SnSTe (1 1 0) in Imma, 8.3 Å slab | PBEsol | mean NN distance: 2.625 Å | slab thickness between the outermost nuclei: 6.148 Å | shortest interatomic distance: 2.484 Å